DFT results

Mo1 Sn2 (#140) by PBEsol -> bulk elastic modulus 131 GPa
Co4 Sn1 Y1 (#65) by PBEsol -> bulk elastic modulus 131 GPa
La1 Pt1 Sb1 (#109) by PBEsol -> bulk elastic modulus 104 GPa
C1 Cd1 Hf2 (#166) by PET-OMat-S (machine-learned potential) -> bulk elastic modulus 117 GPa
Au1 Pd1 Sn4 (#123) by PBEsol -> bulk elastic modulus 86 GPa
YTeBr (P4/nmm) by PET-OMat-S+D3(BJ) (machine-learned potential) -> bulk elastic modulus 61 GPa
Ba1 Li2 Ni3 (#191) by MACE-MPA-0 (machine-learned potential) -> bulk elastic modulus 57 GPa
Ge2 Mg1 Pd1 Sr1 (#119) by PET-MAD-S 1.6 (machine-learned potential) -> bulk elastic modulus 66 GPa
I5 Li2 Rb3 (#71) by PBEsol -> bulk elastic modulus 14 GPa
Ca1 Sb1 Zr1 (#129) by PET-OMAD-S (machine-learned potential) -> bulk elastic modulus 58 GPa
Ga1 In3 Sb4 (#215) by PBEsol -> bulk elastic modulus 45 GPa
Li2CdPbO4 (I-42m) by SevenNet-0 (machine-learned potential) (remark: doubtful: it relaxed to a cell whose proportions differ from the given one's by over 8%) -> bulk elastic modulus 59 GPa
Al3 Cu2 (#164) by PET-OMAD-S (machine-learned potential) -> bulk elastic modulus 106 GPa
Zr2CuAl (I4/mmm) by PET-MAD-S 1.6 (machine-learned potential) -> bulk elastic modulus 105 GPa
O4 P1 Sc1 (#65) by PET-OMAD-S (machine-learned potential) -> bulk elastic modulus 220 GPa
Al3 Ni1 Ta2 (#194) by HSE06 -> bulk elastic modulus 181 GPa